Computed values

r2SCAN run on YbOs2Si2 in I4/mmm, (101) surface, ending in Os over Si finished: E_vac − EF = 4.7 eV
r2SCAN+rVV10 run on Pt₂Te₃ in R3̄m, Pt/Te site exchange, charge: 0 finished: antisite pair formation energy (nearby sites) = 2.49 eV
r2SCAN+rVV10 run on Sr3P4 in Fdd2, self-trapped electron (remark: no self-trapped carrier was found) finished: trapping energy = 0.00 eV
r2SCAN with HSE06 band edges run on BeCN₂ in I4̄2d, beryllium-site vacancy (V_Be), assuming phase equilibrium with the bulk decomposition products finished: ΔHf (EF = E_VBM + Eg/2) = 2.31 eV
HSE06 run on sapphire (Al₂O₃), chlorine–hydrogen complex (Cl_O–Hᵢ) (remark: a lower state of Cl_O–H_i(+3) may be missing) finished: total magnetisation (charge state +3) = 1 μB
r2SCAN with HSE06 band edges run on LaSiBO₅ stillwellite in P3₁, phosphorus replacing silicon (P_Si), optimal growth conditions for forming the defect finished: formation energy in the +1 charge state with the Fermi level at the valence band maximum = -3.13 eV, formation energy in the 0 charge state with the Fermi level at the valence band maximum = 2.57 eV, formation energy in the -1 charge state with the Fermi level at the valence band maximum = 6.47 eV, formation energy in the -2 charge state with the Fermi level at the valence band maximum = 12.62 eV, formation energy in the -3 charge state with the Fermi level at the valence band maximum = 18.11 eV
r2SCAN with HSE06 band edges run on LiBeN in P2₁/c, nitrogen interstitial (Nᵢ), optimal growth conditions for forming the defect finished: formation energy in the -3 charge state with the Fermi level at the valence band maximum = 12.94 eV
r2SCAN run on (110)-oriented CoPd₈ surface in I4/mmm, terminated by 3 Pd over CoPd₂ finished: E_vac − EF = 5.0 eV
r2SCAN with HSE06 band edges run on PtSnSe in Pca2₁, antimony replacing selenium (Sb_Se), optimal growth conditions for forming the defect finished: formation energy in the 0 charge state with the Fermi level at the valence band maximum = 1.10 eV, formation energy in the -1 charge state with the Fermi level at the valence band maximum = 1.11 eV
r2SCAN with HSE06 band edges run on SrAl₂S₄ in Fddd, silicon replacing aluminum (Si_Al), 32h site at (0.12, 0.26, 0.75) (remark: further charges may be stable) finished: ZPL position for hole capture by a center of charge -1 = 3.32 eV, Franck–Condon relaxation energy on hole trapping by the -1 charge state = 1.79 eV, ⟨ħω⟩ (h⁺ capture, initial q = -1) = 25 meV, lower bound on the HR factor for hole capture at charge -1 = 72.3, classical hole capture barrier from the configuration coordinate diagram (initial charge -1) = 0.33 eV, vertical emission energy for radiative hole capture by the -1 state = 1.53 eV
r2SCAN run on Hf₂CuGe in P2₁/m, neutral hafnium-site vacancy (V_Hf), in the hafnium-rich limit, 2e position at fractional coordinates 0.2, 0.25, 0.43 (remark: ends as Cu on Hf's site beside a vacancy of Cu) finished: defect formation energy = 3.4 eV
r2SCAN with HSE06 band edges run on Cu₂HgO₄ in I4₁/a, carbon replacing oxygen (C_O) (remark: further charges may be stable) finished: unpaired-electron count n_unp at a net charge of +2 = 0.00, unpaired-electron count n_unp at a net charge of +1 = 1